Q: What does HSE give for TiCu2Al in Fm-3m (+3% uniaxial strain along [110], other dimensions held)?
A: The lowest optical phonon at the zone centre (negative if imaginary) is 127.9 cm⁻¹.

Q: What does PET-OMAD-S (machine-learned potential) give for Mg3ZnSeTe3 in Cm (-0.75% biaxial strain in the (100) plane)?
A: The lowest optical phonon at the zone centre (negative if imaginary) is 32.55 cm⁻¹.

Task: estimate the r²SCAN result for MnCdZnO3 in P-3m1 (remark: not the ground state).
Answer: lowest optical phonon at the zone centre (negative if imaginary) 51.47 cm⁻¹

Q: What does r²SCAN give for Pb3Ge5 in Amm2?
A: The lowest optical phonon at the zone centre (negative if imaginary) is 24.69 cm⁻¹.

Task: estimate the PET-OMat-S (machine-learned potential) result for tetragonal ordered GeS0.5Se0.5 in I-42d, #122 (remark: doubtful: it relaxed to a cell whose proportions differ from the given one's by over 8%).
Answer: lowest optical phonon at the zone centre (negative if imaginary) -118.5 cm⁻¹

Q: What does r²SCAN give for tetragonal MnCu8 in I4/mmm, #139 (in the MnPt8 lattice)?
A: The lowest optical phonon at the zone centre (negative if imaginary) is 67.44 cm⁻¹.

Q: What does rVV10 give for hexagonal ordered W0.25Mo0.75Se2 in P-6m2, #187 (uniaxial strain ε = +1.5% along [11-20])?
A: The lowest optical phonon at the zone centre (negative if imaginary) is 15.14 cm⁻¹.

Task: estimate the GGA-PBEsol result for monoclinic ordered Ga0.75Al0.25As0.25Sb0.75 in Cm, #8 (in the Ga3AlPSb3 lattice).
Answer: lowest optical phonon at the zone centre (negative if imaginary) 42.29 cm⁻¹

Q: What does MACE-MPA-0 (machine-learned potential) give for cubic HfIn3N4 in Pm-3m, #221 (biaxial ε_∥ = +0.8%, (110) plane)?
A: The lowest optical phonon at the zone centre (negative if imaginary) is 26.69 cm⁻¹.

Q: What does r²SCAN give for tetragonal TiNbVBi in I4/mmm, #139 (biaxial ε_∥ = +1%, (100) plane)?
A: The lowest optical phonon at the zone centre (negative if imaginary) is 72.20 cm⁻¹.

Q: What does GGA-PBEsol give for tetragonal ordered Mg0.6Zn0.4O in I4/mmm, #139 (sheared by +5.4% between the [001] and [100] axes)?
A: The lowest optical phonon at the zone centre (negative if imaginary) is 116.0 cm⁻¹, the mean lattice thermal conductivity at 300 K is 11.39 W/(m K), the lattice thermal conductivity across the c axis at 300 K is 12.49 W/(m K) and the mean lattice thermal conductivity at 300 K with a single isotope of each element is 11.61 W/(m K).

Task: estimate the PET-OMAD-S (machine-learned potential) result for tetragonal ordered Ca0.8Ba0.2Te in I4/mmm, #139.
Answer: lowest optical phonon at the zone centre (negative if imaginary) 30.27 cm⁻¹

Task: estimate the r²SCAN result for rhombohedral LiIrBi2O6 in R3, #146 (biaxial ε_∥ = -3.6%, (11-20) plane).
Answer: lowest optical phonon at the zone centre (negative if imaginary) 89.44 cm⁻¹

Task: estimate the r²SCAN result for wolframite nickel tungsten oxide (biaxial ε_∥ = +3%, (100) plane) (remark: not the ground state).
Answer: lowest optical phonon at the zone centre (negative if imaginary) 84.91 cm⁻¹

Q: What does MACE-MPA-0 (machine-learned potential) give for SrNi2As2 in I4/mmm (+1.5% biaxial strain in the (100) plane)?
A: The lowest optical phonon at the zone centre (negative if imaginary) is -37.60 cm⁻¹.

Q: What does GGA-PBEsol give for rhombohedral CsYSe2 in R3m, #160?
A: The lowest optical phonon at the zone centre (negative if imaginary) is 57.09 cm⁻¹.

Task: estimate the GGA-PBEsol result for Mg2C in Fm-3m (+1.5% biaxial strain in the (110) plane).
Answer: lowest optical phonon at the zone centre (negative if imaginary) 355.2 cm⁻¹

Q: What does GGA-PBEsol give for monoclinic KZrNO5 in C2/c, #15?
A: The lowest optical phonon at the zone centre (negative if imaginary) is -197.6 cm⁻¹, the mean electronic relative permittivity is 4.065 and the long-wavelength refractive index (mean over directions) is 2.016.

Task: estimate the DFT-LDA result for tetragonal BSi2As in I-42d, #122 (biaxial ε_∥ = +0.5%, (100) plane).
Answer: lowest optical phonon at the zone centre (negative if imaginary) 149.4 cm⁻¹

Task: estimate the r²SCAN result for W in Pm-3n (-2.4% biaxial strain in the (110) plane).
Answer: lowest optical phonon at the zone centre (negative if imaginary) 102.9 cm⁻¹

Task: estimate the PET-OMat-S (machine-learned potential) result for rhombohedral Sc2ZnAl3 in R-3m, #166 (biaxial ε_∥ = +0.75%, (0001) plane).
Answer: lowest optical phonon at the zone centre (negative if imaginary) 110.9 cm⁻¹

Q: What does DFT-LDA give for tetragonal YAg2Zn2 in I4/mmm, #139?
A: The lowest optical phonon at the zone centre (negative if imaginary) is 109.9 cm⁻¹.

Q: What does PET-OMat-S (machine-learned potential) give for tetragonal LuMnNO in P4/mmm, #123 (remark: not the ground state)?
A: The lowest optical phonon at the zone centre (negative if imaginary) is 131.2 cm⁻¹.

Task: estimate the r²SCAN result for InPd2Cu in Fm-3m.
Answer: lowest optical phonon at the zone centre (negative if imaginary) 128.1 cm⁻¹